At the PET-OMAD-S (machine-learned potential) level, orthorhombic PdAg₂ZnAl₄ (space group #38) shows a shear modulus (Hill average) of 25.46 GPa, a Young's modulus (Hill average) of 70.33 GPa, a Poisson's ratio (Hill average) of 0.381, a longitudinal speed of sound in a polycrystal of 4.485 km/s, a transverse speed of sound in a polycrystal of 1.965 km/s and an elastic Debye temperature of 264.4 K.
At the TPSS level, the (100) surface of monoclinic InGaO₃ (space group #12) (12.7 Å film) shows an ionization potential of 6.7 eV.
At the LDA level, Ta replacing Hf (Ta_Hf) in orthorhombic Hf₂WTiO₈ (space group #65) (1 in 4) (remark: doubtful: the cells may differ in a second way, such as a distortion that only some of them made, so their differences needn't come from the stated change) shows a substitution energy of 2.4 eV.
At the MACE-MPA-0 (machine-learned potential) level, a neutral O vacancy (next to 3 In and 1 Zn) in InGaZnO4 (space group R3m) (28-atom cell, from the pure elements) shows a defect formation energy of 4.6 eV.
At the PET-OMat-S (machine-learned potential) level, a neutral Ni-on-Co antisite (Ni_Co) in rhombohedral CoNi (space group #166) (32-atom cell, Co-rich) shows a defect formation energy of 0.0 eV.
According to rSCAN, Ta replacing Re (Ta_Re) in cubic rhenium trioxide (12.5% Ta) has a density of states within about 0.4 eV of the Fermi level of 0.237 states/eV per atom.
At the PBE level, the (112̄0) surface of trigonal MgZnO₂ (space group #156) (4.9 Å film) shows an ionization potential of 5.4 eV.
According to PBE+D3(BJ), Br replacing S (Br_S) in monoclinic PtSSe (space group #12) (1 in 12) has a density of states within about 0.4 eV of the Fermi level of 0.245 states/eV per atom.
At the RPBE level, the (010) surface of monoclinic Sc₂AlN₃ (space group #15) (13.9 Å film) shows an ionization potential of 3.6 eV.
According to PBEsol, the (110) surface of Pt2Mo-type MoNi2 (space group Immm) (8.4 Å film) has a density of states within about 0.2 eV of the Fermi level of 0.775 states/eV per atom.
At the PET-OMat-S (machine-learned potential) level, the (010) surface of Ti3CoPd2Ge3 (space group Amm2) (5.7 Å film) shows a surface energy of 1.8 J/m².
According to r2SCAN, a sheet of orthorhombic PdS2 (space group Pbca) (2 layers) has an ionization potential of 5.4 eV.